Simulation summary

According to r2SCAN, hexagonal AsSiW<sub>2</sub> (P-6m2) has a formation energy from the elements of 0.01 eV/atom.
According to HSE06, hexagonal SeTi (P6<sub>3</sub>mc) has a formation energy from the elements of -1.07 eV/atom. As measured, SeTi (phase not stated) has a formation enthalpy of -222 kJ/mol (298.15 K, provisional value, uncertainty 42 kJ/mol, phase homogeneity range uncertain, calorimetry).
According to r2SCAN, Ca4HfN4 (P-1) has a formation energy from the elements of -1.35 eV/atom.
According to r2SCAN, hexagonal MoN<sub>2</sub>Nb (P-6m2) has a formation energy from the elements of -0.84 eV/atom.